Crystal & Symmetry & Theory & D(E) averaged from about 0.4 eV below to about 0.4 eV above E_F [states/eV per atom] \\
\hline
Hf4ZrN5 & I4/m, no. 87 & r2SCAN & 0.298 \\